Calculated properties

With DFT-r2SCAN, we obtain for In$_{8}$Pd$_{2}$Ni$_{3}$ (No. 65) a wavelength (dip in reflectance) of 610 nm and a reflectance (dip in reflectance) of 48 %.

Calculations on Y$_{2}$LaSrSe$_{4}$ (No. 10) with r2SCAN+rVV10 yield a wavelength (dip in reflectance) of 450 nm and a reflectance (dip in reflectance) of 5 %.